bare silicon (001) surface with a 2×1 reconstruction, band of the bend of SiH bonded to two Si and Sn (the lower in wavenumber of 2 such; one mode per cell) at the reacting site after the step SiH4(g) → SiH3* + H* (at the two atoms of one dimer (bare Si and bare Sn)), 2.4 nm² supercell
functional: rev-vdW-DF2
remark: the product may have lower forms
band position (harmonic approximation): 546 1/cm

SiO2(101) (α-cristobalite, 4.9 single silanols/nm²), band of the Hf-Cl stretch of Cl bonded to Hf (one mode per cell) at the reacting site after the step O-HfCl3* + NH3 → O-HfCl2(NH2)* + HCl (earlier: HfCl4 binds at O-H and loses Cl as HCl), 1.6 nm² supercell
functional: DFT-PBEsol
remark: such values missed their lab check in r2SCAN+rVV10; the product may have lower forms; less sure, as it couples to atoms that were held
band position (harmonic approximation): 371 1/cm